HISS run on EuC2 (space group I4/mmm), (100) surface, 3.8 Å film finished: ionization energy = 4.90 eV
r2SCAN meta-GGA run on In₂Si₂TeS₅, 2D sheet (remark: doubtful) finished: ionization energy = 6.40 eV
vdW-DF2 run on Mg₂CdHgTe₄ (space group P3m1), (112̄0)-oriented surface, 4.6 Å thin film finished: ionization energy = 5.60 eV
sX-LDA run on Li₂AgAsS₄ (space group I4̄2m), (100)-oriented surface, 5.5 Å thin film finished: ionization energy = 6.54 eV
HSEsol run on Ga2MnWO8 (space group Cmmm), (100) surface, 9.5 Å film finished: ionization energy = 7.71 eV
r2SCAN+rVV10 run on H₃OBr (space group R3m), 2D sheet, 1-layer (remark: doubtful) finished: ionization energy = 8.10 eV
DFT-LDA run on YAlCO (space group R3̄m), (112̄0)-oriented surface, 5.2 Å thin film finished: ionization energy = 3.60 eV
HSE03 run on HgZn₄Te₅ (space group Imm2), (100)-oriented surface, 6.5 Å thin film finished: ionization energy = 5.58 eV